formula  symmetry  theory  result
Sr2(CN2)Br2  C2/m  r²SCAN  hole mass 12° off the a-axis 0.90 mₑ; hole effective mass along the b axis 4.1 mₑ; mh at 12° to the (001) plane normal 8.0 mₑ
monoclinic Ba5Br5Ga  C2/m  r2SCAN+rVV10  reflectance at 450 nm 13 %; reflectance at 550 nm 16 %; reflectance at 633 nm 19 %; reflectance at 650 nm 20 %
rhombohedral KLaSe2  R-3m  r2SCAN+rVV10  n-type DOS effective mass 1.6 mₑ; effective DOS Nc (T = 300 K) 4.9e+19 per cm³; energy offset of the second conduction band from the first 1.01 eV; hole effective mass mh* 1.2 mₑ; hole density-of-states effective mass 2.1 mₑ; effective density of states in the valence band at 300 K 7.7e+19 per cm³
monoclinic AlPtRh6  C2/m  r²SCAN  4d orbital population per Rh atom (occupied states) 8.2; band center ε_4d − EF of occupied Rh states -2.96 eV; 5d orbital population per Pt atom (occupied states) 8.8; band center ε_5d − EF of occupied Pt states -3.83 eV; 3p orbital population per Al atom (occupied states) 2.1; band center ε_3p − EF of occupied Al states -4.10 eV